Calculated properties

Sn3Te2Se (R32) by GGA-PBEsol -> elastic constant C33 119.7 GPa, elastic constant C44 19.19 GPa, Poisson's ratio (Hill average) 0.350, longitudinal speed of sound in a polycrystal 3.104 km/s, transverse speed of sound in a polycrystal 1.490 km/s, elastic Debye temperature 162.1 K
Ba6Bi3N2 (I4/mmm) by r²SCAN -> elastic constant C33 44.71 GPa, elastic constant C44 9.96 GPa, Poisson's ratio (Hill average) 0.354, longitudinal speed of sound in a polycrystal 2.685 km/s, transverse speed of sound in a polycrystal 1.277 km/s, elastic Debye temperature 127.5 K